First-principles data

| Crystal | Space group | Case | Theory | Remark | Result |
|---|---|---|---|---|---|
| Li2TiF6 | P-31m, No. 162 | applied [0001]–[1-100] shear of +3.38% | DFT-r2SCAN | - | energy relative to the unstrained cell 1.808 meV/atom; shear stress 1.705 GPa |
| LaPdMnGe2 | I-4m2, No. 119 | - | PBEsol+DMFT | - | largest lasting moment of a d shell in the paramagnet 3.326 μB; largest instantaneous moment of a d shell 3.519 μB |
| AgCuFe2O4 | P-6m2, No. 187 | - | HSE03 | doubtful: the run may have ended in a false, metastable or unconverged electronic or spin state | computed band gap 2.05 eV |
| V6NiPt | Pm-3, No. 200 | - | DFT-PBEsol | - | Poisson's ratio (Hill average) 0.298; longitudinal speed of sound in a polycrystal 6.409 km/s; transverse speed of sound in a polycrystal 3.439 km/s; elastic Debye temperature 487.8 K |